We ran DFT-HSE06 on La2TaNbO8 (space group P-1) (on the lattice of Lu2TaNbO8) and found that its theoretical lowest direct bandgap is 5.278 eV.

We ran DFT-PBEsol on Pb3Cu2Zn2P4 (space group P-3m1) and found that its ΔH_f is -0.08 eV/atom.

When CaMgO2 (space group No. 59) is calculated with DFT-HSE06, the volume is 11.6 Å³ per atom.

When PdZrF6 (space group R-3) is calculated with PBEsol+SOC, the theoretical electronic band gap is 0.00 eV.

We ran optB88-vdW on Sc2PdSb3 (space group No. 115) (+1.5% (001) biaxial strain, out-of-plane dimension fixed) and found that its theoretical electronic band gap is 0.00 eV.

We ran PBEsol+DMFT on HfFeNi6 (space group No. 123) (+2% axial strain in the [001] direction) and found that its largest local d moment surviving at long times in the paramagnet is 2.672 Bohr magnetons and its largest instantaneous d-shell magnetic moment is 2.850 Bohr magnetons.

We ran DFT-r2SCAN on TiCo4Ge6 (space group No. 121) (remark: doubtful: the average over energy may be far from the value at the Fermi level itself, and can even change the other way) and found that its DOS near E_F (about ±0.4 eV) is 0.529 states/eV per atom.

When HgGaBr4 (space group No. 2) (biaxial ε_∥ = +4.5%, (001) plane) is calculated with GW (G0W0@PBE), the theoretical lowest direct bandgap is 4.274 eV.

We ran r²SCAN+D3(BJ) on LaCdGeI (space group No. 166) (keeping the LaZnGeI lattice) and found that its nearest-neighbor distance averaged over all atoms is 2.890 angstrom and its mean bond length between the Cd site and its 4 nearest neighbours is 2.703 angstrom.

When CuGe4 (space group No. 152) is calculated with r²SCAN+rVV10, the volume is 17.7 Å³ per atom.

We ran DFT-r2SCAN on PbGe2SSe2 (space group No. 44) (pressurized to 4 GPa) and found that its lattice parameter along the a axis is 3.912 angstrom, its length of lattice vector b is 5.659 angstrom, its lattice parameter c is 12.38 angstrom, its calculated density is 6.575 g/cm3, its nearest-neighbor distance averaged over all atoms is 2.663 angstrom and its shortest S–X distance (X in the first shell) is 2.755 angstrom.

When CaIr2In2 (space group No. 11) is calculated with rMS-RPBEl, the DOS near E_F (about ±0.2 eV) is 0.517 states/eV per atom and the relative energy E_rel (reference: Fmmm structure) is 55.90 meV atom⁻¹.

When Ti5Ir (space group No. 12) is calculated with DFT-PBEsol, the minimum optical phonon frequency ω_min at the Γ point (imaginary modes negative) is 80.52 cm^-1.

When FeRuIr4 (space group No. 10) is calculated with PET-OMat-S (machine-learned potential), the ΔH_f is -0.01 eV/atom.

We ran MACE-MPA-0 (machine-learned potential) on Ti3Ru2Mg3 (space group No. 189) (remark: without LO-TO splitting) and found that its maximum zone-center phonon frequency (no LO-TO splitting) is 307 cm^-1.

When PtNi4 (space group No. 71) is calculated with MACE-MPA-0 (machine-learned potential), the shear modulus (VRH average) is 89.74 GPa, the Hill-averaged Young's modulus is 236.4 GPa, the Poisson's ratio from the Hill-averaged bulk and shear moduli is 0.317, the longitudinal sound speed in the polycrystalline material is 5.309 km s⁻¹, the polycrystalline transverse sound velocity is 2.747 km s⁻¹ and the elastic Debye temperature θ_D is 399.8 K.

We ran DFT-PBEsol on Fe4Co3MnB4 (space group Amm2) and found that its net magnetization is 0.90 μB per atom.

We ran r²SCAN+rVV10 on Sn3Cd3Se2Te4 (space group Cm) and found that its volume is 28.2 Å³ per atom.

When AlGa4NP4 (space group No. 160) (biaxial ε_∥ = -1.5%, (0001) plane) is calculated with DFT-HSE06, the out-of-plane strain ε_⊥ for the (0001) orientation is 0.692 %.

We ran HSE12s on Sc4FeSeS2 (space group No. 10) and found that its DOS near E_F (about ±0.2 eV) is 0.068 states/eV per atom.

When C2Cl16Si6 (space group P-1) (at 3 GPa) is calculated with HSE06+D3(BJ), the minimum optical phonon frequency ω_min at the Γ point (imaginary modes negative) is 39.28 cm^-1.

We ran DFT-PBEsol on TiGeO4 (space group No. 65) and found that its shear modulus (VRH average) is 121.7 GPa, its Hill-averaged Young's modulus is 309.6 GPa, its polycrystalline transverse sound velocity is 4.864 km s⁻¹ and its elastic Debye temperature θ_D is 750.0 K.

We ran DFT (LDA) on NiPS3 (space group No. 12) (+2% axial strain in the [100] direction) and found that its net magnetization is 0.00 μB per atom.

We ran DFT-r2SCAN on LiLaTe2 (space group No. 166) and found that its single-crystal elastic constant C13 is 18.61 GPa, its single-crystal elastic constant C33 is 46.40 GPa, its single-crystal elastic constant C44 is 12.74 GPa, its Poisson's ratio from the Hill-averaged bulk and shear moduli is 0.282, its longitudinal sound speed in the polycrystalline material is 3.183 km s⁻¹ and its polycrystalline transverse sound velocity is 1.754 km s⁻¹.